DFT results

formula  symmetry  case  functional  remark  result
SrZnBiSb(100)  I4/mmm, #139  11.2 Å film  SG4  doubtful: it includes the strain energy of another functional's geometry  surface energy 0.7 J/m2
Zr₂TaC₂  C2/c, #15  neutral zirconium-site vacancy (site 2 of 2), 30-atom cell  r2SCAN  -  density of states within about 0.4 eV of the Fermi level 0.406 states/eV per atom